Simulation summary

We ran DFT-PBE on Co2Ir (space group P3m1) (-2% biaxial strain in the (0001) plane) and found that its DOS within ~0.4 eV of EF is 1.136 states/eV per atom, its maximum local spin moment is 1.690 μ_B, its strain-induced change in total energy is 18.20 meV/atom and its average of the two in-plane principal stresses (tension taken as positive) is -12.25 GPa. We ran PBE+D3(BJ) on AuLiCl2 (space group R-3m) (on the lattice of LiAgCl2) and found that its hole eff. mass (directional harmonic avg.) is 0.930 m0. When Al2YScO6 (space group R32) (at 3 GPa) is calculated with DFT-PBEsol, the cell volume per atom is 9.6 Å3/atom. When rock-salt YSb (space group Fm-3m) is calculated with DFT-PBE, the bulk modulus B0 is 62 GPa. Experimentally, it has a bulk modulus of 58 GPa. When Pt2AgTi (space group P4/mmm) is calculated with PET-OMat-S (machine-learned potential) (remark: without LO-TO splitting), the highest Γ-point phonon frequency is 188 1/cm. We ran PET-MAD-S 1.6 (machine-learned potential) on Al4Sr (space group I4/mmm) (-0.8% biaxial strain in the (100) plane) (remark: without LO-TO splitting) and found that its highest Γ-point phonon frequency is 366 1/cm. When TiNi4GeO8 (space group F-43m) (+0.75% biaxial strain in the (111) plane) is calculated with rigid-ion Morse (force field), the strain-induced change in total energy is 1.290 meV/atom and the average of the two in-plane principal stresses (tension taken as positive) is 2.623 GPa. When CdMgNa2 (space group P6_3/mmc) is calculated with RPBE (remark: without LO-TO splitting), the highest Γ-point phonon frequency is 176 1/cm. We ran DFT (LDA) on PdRuMn6 (space group P-6m2) (+1.5% biaxial strain in the (0001) plane, other dimensions held) and found that its DOS within ~0.2 eV of EF is 1.115 states/eV per atom. We ran DFT-PBE on Bi2IrMnO6 (space group P4mm) and found that its DOS within ~0.2 eV of EF is 0.365 states/eV per atom, its spin polarization around the Fermi energy is 23.81 % and its maximum local spin moment is 3.822 μ_B. We ran DFT-PBE on Pd3PtSr2As4 (space group Cm) (-2.4% biaxial strain in the (001) plane) and found that its DOS within ~0.2 eV of EF is 0.446 states/eV per atom, its strain-induced change in total energy is 11.59 meV/atom and its average of the two in-plane principal stresses (tension taken as positive) is -3.745 GPa. When Ba3TaZr2O9 (space group P4/mmm) is calculated with SevenNet-0 (machine-learned potential), the bulk modulus B0 is 155 GPa.